Computed values

Calculations on W_Sb in weberite Ca2Sb2O7 (site 4b, x/a = 0, y/b = 0, z/c = 0.5) with r²SCAN with HSE06 band edges (remark: further charges may be stable) yield a unpaired electrons (charge +1) of 0.00 and a unpaired electrons (charge 0) of 1. Calculations on V_K in KBi2CuS4 (Cmc2_1) with r²SCAN with HSE06 band edges (remark: further charges may be stable) yield a unpaired electrons (charge 0) of 1 and a unpaired electrons (charge -1) of 0.00. With r²SCAN+rVV10 with HSE06 band edges, we obtain for V_In in ordered AgIn0.5Al0.5Te2 (I-4) a unpaired electrons (charge 0) of 1, a unpaired electrons (charge -1) of 0.00, a unpaired electrons (charge -2) of 1 and a unpaired electrons (charge -3) of 0.00. Calculations on S_Br in InBr3 (R-3) with r²SCAN+rVV10 with HSE06 band edges yield a unpaired electrons (charge +3) of 0.00, a unpaired electrons (charge +1) of 0.00, a unpaired electrons (charge 0) of 1 and a unpaired electrons (charge -1) of 0.00. Calculations on V_Ba in Ba3In2O6 (I4/mmm) (4e Wyckoff site, (x, y, z) = (0, 0, 0.18)) with r²SCAN with HSE06 band edges (remark: further charges may be stable) yield a unpaired electrons (charge -1) of 1 and a unpaired electrons (charge -2) of 0.00. Calculations on Al_Zr in CaZrGeO5 (P-1) (1a site at (0, 0, 0)) with r²SCAN with HSE06 band edges (remark: further charges may be stable) yield a unpaired electrons (charge 0) of 1 and a unpaired electrons (charge -1) of 0.00. Calculations on Sn_Ga in AgGaSiS4 (I-4) with r²SCAN with HSE06 band edges yield a unpaired electrons (charge +1) of 0.00, a unpaired electrons (charge 0) of 1 and a unpaired electrons (charge -1) of 0.00. Calculations on Cd vacancy in Cd4SeS3 (Pmn21) (site 2a at 0 0.16 0) with r²SCAN+rVV10 with HSE06 band edges (remark: further charges may be stable) yield a unpaired electrons (charge +2) of 0.00, a unpaired electrons (charge -1) of 1 and a unpaired electrons (charge -2) of 0.00. With r²SCAN+rVV10 with HSE06 band edges, we obtain for Ge_i in K2GeAs2 (Ibam) a unpaired electrons (charge +2) of 0.00, a unpaired electrons (charge +1) of 1, a unpaired electrons (charge 0) of 0.00 and a unpaired electrons (charge -1) of 1. With r²SCAN with HSE06 band edges, we obtain for O_i in Y2ZnO4 (C2/m) a unpaired electrons (charge +2) of 0.00, a unpaired electrons (charge 0) of 0.00, a unpaired electrons (charge -1) of 1 and a unpaired electrons (charge -2) of 0.00. With r²SCAN+rVV10 with HSE06 band edges, we obtain for Sb_Sn in Cu2MgSnTe4 (I-4) a unpaired electrons (charge +1) of 0.00 and a unpaired electrons (charge 0) of 1. Calculations on Sb_Ti in ordered PbZr0.5Ti0.5O3 (R3m) with r²SCAN with HSE06 band edges yield a unpaired electrons (charge +1) of 0.00 and a unpaired electrons (charge 0) of 1. Calculations on Tl_i in TlCd(NO2)3 (R3) with r²SCAN with HSE06 band edges yield a unpaired electrons (charge +1) of 0.00 and a unpaired electrons (charge 0) of 1. Calculations on N_O in P4ON6 (Pnnm) with r²SCAN with HSE06 band edges yield a unpaired electrons (charge +1) of 0.00, a unpaired electrons (charge 0) of 1 and a unpaired electrons (charge -1) of 0.00. Calculations on Y vacancy in Ba2YTaO6 (I4/m) with r²SCAN with HSE06 band edges (remark: further charges may be stable) yield a unpaired electrons (charge +3) of 0.00, a unpaired electrons (charge +2) of 1 and a unpaired electrons (charge -3) of 0.00. Calculations on V_Co in 2H-AgCoO2 (P6_3/mmc) with r²SCAN with HSE06 band edges yield a unpaired electrons (charge +1) of 2, a unpaired electrons (charge 0) of 3, a unpaired electrons (charge -1) of 2, a unpaired electrons (charge -2) of 1 and a unpaired electrons (charge -3) of 0.00.